Ca2Pt2Cd in Immm by r²SCAN -> Ca-3d N(EF) per eV per Ca atom 0.32, Pt-5d N(EF) per eV per Pt atom 0.17, Cd-4d N(EF) per eV per Cd atom 0.011
La2Pd5Ge in I4mm by r²SCAN -> La-5d N(EF) per eV per La atom 0.066, La-4f N(EF) per eV per La atom 0.016, Pd-4d N(EF) per eV per Pd atom 0.078, Ge-4s N(EF) per eV per Ge atom 0.029, Ge-4p N(EF) per eV per Ge atom 0.36
Pt2FeAl in Pmmm by r²SCAN -> Pt-5d N(EF) per eV per Pt atom 0.25, Fe-3d N(EF) per eV per Fe atom 0.94, Al-3p N(EF) per eV per Al atom 0.20
Ca19In8N7 in Fm-3m by r²SCAN -> Ca-3d N(EF) per eV per Ca atom 0.14, In-5s N(EF) per eV per In atom 0.00, In-5p N(EF) per eV per In atom 0.26, N-2p N(EF) per eV per N atom 0.025